Within r²SCAN+rVV10, C16H18Cu3N2O18P4 (space group P-1, triclinic) is found to have a net spin moment of 0.0 μB/atom.

Within r²SCAN+rVV10, La4InTe3 (space group I4/mmm) is found to have a V/N of 34 Å3/atom.